Calculated properties

According to LAK ΔSCF on r²SCAN geometries, an O atom (bonded to 1 Si at 1.75 Å and 3 Hf at 2.17 to 2.35 Å; bonded to the added Si; 4.1 Å into the monoclinic HfO2(010) from the electrode's outer plane) at Si on Hf's site (3.2 Å into the monoclinic HfO2(010) from the electrode's outer plane) in a stack of m-HfO2(010) sandwiched by Pt(111) electrodes (remark: atoms' shifts narrowly missed their lab check; one small model of the interface; atoms move off their sites) has an O 1s core-level shift relative to the same atom in the defect-free structure of 1.40 eV.
According to HSE06 ΔSCF on r²SCAN geometries, Mg on Al's site next to a vacancy of O in rhombohedral LaAlO3 (R-3c) (charge -1, atom: O with 1 Al at 1.85 Å, 1 Mg at 2.01 Å and 4 La at 2.48 to 2.84 Å, 2.0 Å from the defect) (remark: such values missed their lab check) has an O 1s BE shift vs. pristine crystal of -0.48 eV.